First-principles data

hydrogen-covered silicon (001)-2×1 surface with its in-plane lattice parameter changed by −1.5%, reaction Ge2H6(g) + H* → GeH3* + GeH4(g) (exchange with a surface group; the molecule's Ge atom gives one of its own H atoms to the leaving group, and takes the surface's) at a surface Si atom, A = 2.29 nm² per surface cell by RPBE//r2SCAN+rVV10 (remark: not checked against measurements) → energy barrier measured from the adsorbed state 1.40 eV, apparent activation energy (TS relative to the separated reactants) 1.80 eV, activation energy of the reverse reaction starting from the adsorbed products 1.63 eV, overall energy barrier including desorption (largest rise from any state to a later one) 1.80 eV
hydrogen-terminated germanium (111) with one Ge-H bond per top-layer atom, etch step (*Ge)GeI3 → *GeI + GeI2(g) (GeI2 leaving), simulation cell of 1.25 nm² by HSE06-D3(BJ)//r2SCAN+rVV10 (remark: r2SCAN+rVV10 missed its lab check on barriers) → forward barrier height ΔE‡ 1.00 eV, reverse barrier height measured from the adsorbed product state 0.64 eV, overall energy barrier (largest increase from any state to a subsequent one, including desorption) 1.27 eV